DFT results

PBE predicts that the (001) face of bcc iron [Im-3m] (4.2 Å thick) has an average nearest-neighbour interatomic distance of 2.453 Å, a film thickness measured between the outermost atomic centers of 2.817 Å and a minimum interatomic distance of 2.453 Å.
PBE predicts that the (100) face of tetragonal diiron arsenide [P4/nmm] (3.7 Å thick) has an average nearest-neighbour interatomic distance of 2.405 Å, a film thickness measured between the outermost atomic centers of 2.733 Å and a minimum interatomic distance of 2.350 Å.
r²SCAN gives the (110) face of orthorhombic Ge4TiV [F222] (6.4 Å thick) an average nearest-neighbour interatomic distance of 2.505 Å, a film thickness measured between the outermost atomic centers of 6.102 Å and a minimum interatomic distance of 2.480 Å.
PBE predicts that the (100) surface of Cs5Sr2BiSb2 [I4mm] (6.0 Å film) has an average nearest-neighbour interatomic distance of 3.635 Å and a minimum interatomic distance of 3.266 Å.
r²SCAN predicts that the (100) face of monoclinic Mg4O7Zn3 [C2/m] (9.5 Å thick) has an average nearest-neighbour interatomic distance of 2.029 Å, a film thickness measured between the outermost atomic centers of 8.898 Å and a minimum interatomic distance of 1.941 Å.
PBE gives the (100) face of orthorhombic AlGa2NP2 [Imm2] (5.5 Å thick) an average nearest-neighbour interatomic distance of 2.133 Å, a film thickness measured between the outermost atomic centers of 4.359 Å and a minimum interatomic distance of 1.884 Å.
PBEsol gives the (110) face of cubic NbO (niobium monoxide) [Pm-3m] (13.8 Å thick) an average nearest-neighbour interatomic distance of 2.068 Å, a film thickness measured between the outermost atomic centers of 11.91 Å and a minimum interatomic distance of 2.026 Å.
PBEsol predicts that the (11-20) face of rhombohedral Ca2NBr (calcium nitride bromide) [R-3m] (5.5 Å thick) has an average nearest-neighbour interatomic distance of 2.450 Å, a film thickness measured between the outermost atomic centers of 4.285 Å and a minimum interatomic distance of 2.178 Å.
PBEsol predicts that the (010) surface of GeSi3C [Cm] (3.5 Å film) has an average nearest-neighbour interatomic distance of 1.964 Å, a film thickness measured between the outermost atomic centers of 3.825 Å and a minimum interatomic distance of 1.782 Å.
PBE gives the (11-20) face of δ-tungsten mononitride (5.7 Å thick) an average nearest-neighbour interatomic distance of 2.107 Å, a film thickness measured between the outermost atomic centers of 4.134 Å and a minimum interatomic distance of 2.087 Å.
PBEsol predicts that the (001) face of alpha-sodium metavanadate (5.5 Å thick) has an average nearest-neighbour interatomic distance of 1.795 Å, a film thickness measured between the outermost atomic centers of 5.961 Å and a minimum interatomic distance of 1.600 Å.
PBE+D3(BJ) predicts that a sheet of BiSb3Te6 [Cm] (1 layer) has an average nearest-neighbour interatomic distance of 3.018 Å, a thickness between the outermost atoms of 7.470 Å, a cell parameter a of 4.267 Å and a b of 7.398 Å.